Calculated properties

formula	symmetry	system	method	result
monoclinic MgCr2O7	C2, monoclinic	-	r2SCAN+U	net spin moment 0.0 μ_B/atom
tetragonal Sc5In3N	I4/mcm, tetragonal	NM calculation	GGA-PBE	crystallographic density D_x 4.90 g/cm3; cohesion energy 4.32 eV per atom; DOS at E_F 0.59 per eV per atom
rhombohedral ZnMnF6	R-3, rhombohedral	bands: r2scan	r²SCAN	bandwidth W of the frontier d states 0.33 eV; largest hopping integral in the frontier d bands 0.029 eV; energy spread of the frontier d-orbital levels 0.02 eV
hexagonal WNiP2	P63/mmc, hexagonal	-	r2SCAN+rVV10	calculated VBM–CBM gap 0.0 eV
VCoNi2	I4/mmm	no spin	r²SCAN	G-modulus 110 GPa; tensile modulus 289 GPa
rhombohedral La2Zn17	R-3m, rhombohedral	-	GGA-PBE	G-modulus 49.6 GPa; tensile modulus 122 GPa
TiRuAs	Ima2	-	r²SCAN	V/N 15 Å3/atom
orthorhombic MgBe2O3	Cmc21, orthorhombic	-	HSE	calculated VBM–CBM gap 7.2 eV
triclinic MgF2·5H2O	P-1, triclinic	-	DD-r2SCANH	calculated VBM–CBM gap 11.1 eV
cubic NaTl2FeCl6	Fm-3m, cubic	-	r2SCAN+rVV10	crystallographic density D_x 4.64 g/cm3; cohesion energy 3.26 eV per atom
tetragonal CaNi2GeAs	P4/nmm, tetragonal	-	r2SCAN+rVV10	formation enthalpy -0.7 eV per atom
tetragonal ordered Zr0.2Ti0.8Be	P4/mmm, tetragonal	-	r²SCAN	net spin moment 0.0 μ_B/atom